YFeRuAsP (C2) by PBEsol+DMFT → theoretical energy gap 0.00 eV
V₂CoNiSi₂ (P4̄m2) by GGA-PBEsol (remark: doubtful) → highest spin magnetic moment among all atomic sites 0.001 μ_B, spin polarisation of the electronic states near the Fermi level 11.29 %